Calculated properties

According to r2SCAN meta-GGA, an H atom (neighbours Ga at 1.62 Å (which has 3 O), In at 2.10 Å (4 O); nearest O at 2.60 and 2.69 Å) at an O vacancy holding one H (charge 0; as H on metal; the missing O was bonded to 2 In and 1 Ga; nearest metals In at 1.9 Å, Ga at 2.0 Å, In at 2.2 Å, Zn at 3.9 Å and Zn at 3.9 Å) in amorphous InGaZnO4 of low density (5.53 g/cm³) (remark: not checked against measurements; a learned potential made the glass; this form is never the stable one in HSE06) has an A_iso(¹H) of 89.4 MHz, a smallest-magnitude principal value of the ¹H hyperfine tensor of 84.1 MHz, an A_mid(¹H) (hyperfine principal value of intermediate magnitude) of 87.0 MHz and a ¹H hyperfine coupling tensor principal component (largest in magnitude) of 97.0 MHz.